Calculated properties

Au4Pd6LaCa (Immm, orthorhombic)
functional: PBEsol
compression modulus: 137 GPa

CuIr2 (P-3m1)
functional: HSE06
compression modulus: 283 GPa

HgHI (P1, triclinic)
functional: PET-OMAD-S+D3(BJ) (machine-learned potential)
compression modulus: 13 GPa

AuPdTi (I4mm, tetragonal)
functional: MACE-MPA-0 (machine-learned potential)
compression modulus: 159 GPa

Cu3Sc2Ca (P4/mmm, tetragonal)
functional: PET-OMat-S (machine-learned potential)
compression modulus: 65 GPa

AgSrBr6 (P-1, triclinic)
functional: PBEsol
compression modulus: 11 GPa

LiRbSe (P4/nmm, tetragonal)
functional: PET-OMAD-S (machine-learned potential)
compression modulus: 23 GPa

CdCa3O4 (Pm-3m, cubic)
functional: MACE-MPA-0 (machine-learned potential)
compression modulus: 104 GPa